Computed values

Crystal, Symmetry, Method, d_min(B–first shell) [Å], Distance from B to its farthest first-shell neighbor [Å]
Ni4B3, C2/c, DFT-PBE, 1.873, 2.137
sodium metathioborate, "P2₁/c, monoclinic", DFT-PBEsol, 1.785, 1.852
As₄BGa₂In, "Pm, monoclinic", DFT (r2SCAN), 2.089, 2.290